Crystal  Symmetry  Functional  Result
Ge₂NaPd₃  Imma, No. 74  r2SCAN meta-GGA  reflectance at 450 nm 48 %; reflectance at 550 nm 46 %; reflectance at 633 nm 50 %; reflectance at 650 nm 51 %
Al₆CaZn₂  P4/mmm, No. 123  r2SCAN meta-GGA  imaginary part of the dielectric constant due to interband transitions at 0.5 eV 80; imaginary part of the dielectric constant due to interband transitions at 0.75 eV 52; imaginary part of the dielectric constant due to interband transitions at 1 eV 35; imaginary part of the dielectric constant due to interband transitions at 1.25 eV 43; imaginary part of the dielectric constant due to interband transitions at 1.5 eV 45; imaginary part of the dielectric constant due to interband transitions at 2 eV 37
HfNb2B6  P6/mmm  r2SCAN meta-GGA  Nb NQCC (absolute value) 40.4 MHz; position of the highest-frequency peak in the niobium NQR spectrum 6.74 MHz; Vzz at the B nucleus -0.15 ×10²¹ V/m²; B quadrupolar asymmetry parameter ηQ 0.03; B NQCC (absolute value) 0.143 MHz; position of the highest-frequency peak in the boron NQR spectrum 0.071 MHz
NaBa3Tc2O9  P-3m1  r2SCAN meta-GGA  distance between the nearest technetium and oxygen atoms 1.85 angstrom; distance between the nearest sodium and oxygen atoms 2.25 angstrom; distance between the nearest barium and oxygen atoms 2.85 angstrom
C₄H₁₄F₄N₂Si  P2₁/c, No. 14  r²SCAN+rVV10  conduction-band density-of-states effective mass 1.4 m_0; effective density of states in the conduction band at 300 K 4.2e+19 cm⁻³; energy offset of the second conduction band from the first 0.82 eV; mh 3.3 m_0; density of states effective mass of holes 3.5 m_0; NV (300 K) 1.7e+20 cm⁻³
F₆KSn₂Tl  C2/c, No. 15  r2SCAN meta-GGA  average net Bader charge per K atom 0.91 e; average net Bader charge per Tl atom 0.80 e; average net Bader charge per Sn atom 1.52 e; average net Bader charge per F atom -0.79 e
RbTl2YI6  R3  r²SCAN+rVV10  4p orbital population per Rb atom (occupied states) 6.0; centre of gravity of the occupied Rb 4p states with respect to the top of the valence band -10.14 eV; 6s orbital population per Tl atom (occupied states) 2.0; centre of gravity of the occupied Tl 6s states with respect to the top of the valence band -3.87 eV; 6p orbital population per Tl atom (occupied states) 0.9; 4d orbital population per Y atom (occupied states) 1.7
Ir2ZnGa2  P4/mbm  r2SCAN meta-GGA  N(EF) 0.26 per eV per atom
CuGe2P3  Imm2  r2SCAN meta-GGA  average net Bader charge per Cu atom 0.27 e; average net Bader charge per Ge atom 0.73 e; average net Bader charge per P atom -0.57 e
NiSc₄Si₈  Pmm2, No. 25  r2SCAN meta-GGA  average net Bader charge per Sc atom 1.51 e; average net Bader charge per Ni atom -1.20 e; average net Bader charge per Si atom -0.61 e
Ga₂IrLa₈  C2/m, No. 12  r2SCAN meta-GGA  DOS at EF with SOC 0.84 per eV per atom
RbAt  Fm-3m  r²SCAN+rVV10  average net Bader charge per Rb atom 0.81 e; average net Bader charge per At atom -0.81 e